Calculated properties

## Sr3P4 (strontium phosphide) (space group Fdd2, no. 43)
DFT-r2SCAN results
heat of formation: -1.1 eV/atom